{"compound": "HfAsSe", "space_group": "Immm, orthorhombic", "system": "(011) surface plane", "method": "r2SCAN+rVV10", "work function [eV]": 5.1}
{"compound": "CoNiSi", "space_group": "Pnma, orthorhombic", "system": "(101) surface plane", "method": "DFT-r2SCAN", "work function [eV]": 4.8}
{"compound": "SrIn3", "space_group": "P63/mmc", "system": "(0001) surface", "method": "r2SCAN+rVV10", "work function [eV]": 3.2}
{"compound": "Hf4O", "space_group": "Cmce, orthorhombic", "system": "(041) surface plane", "method": "DFT-r2SCAN", "work function [eV]": 3.9}
{"compound": "Cu2CoO4", "space_group": "Fd-3m", "system": "(310) surface", "method": "r2SCAN+U+rVV10", "work function [eV]": 6.3}
{"compound": "SrNi2Pt3", "space_group": "P6/mmm, hexagonal", "system": "(30-31) surface plane", "method": "DFT-r2SCAN", "work function [eV]": 4.0}
{"compound": "Ba3MoN3", "space_group": "R-3, rhombohedral", "system": "(2-1-13) surface plane", "method": "DFT-r2SCAN", "work function [eV]": 2.4}
{"compound": "Nb2NiSi2", "space_group": "C2/m, monoclinic", "system": "(001) surface plane, no spin", "method": "DFT-r2SCAN", "work function [eV]": 4.8}
{"compound": "Ti4CrBi2", "space_group": "I4/mcm, tetragonal", "system": "(110) surface plane", "method": "DFT-r2SCAN", "work function [eV]": 5.0}
{"compound": "Ag2CuSbTe4", "space_group": "I-42m, tetragonal", "system": "(102) surface plane", "method": "DFT-r2SCAN", "work function [eV]": 5.2}
{"compound": "Fe4Ni", "space_group": "R-3m", "system": "(01-15) surface", "method": "DFT-r2SCAN", "work function [eV]": 4.8}
{"compound": "PdAu2Te6", "space_group": "P-31m", "system": "(0001) surface", "method": "r2SCAN+rVV10", "work function [eV]": 5.0}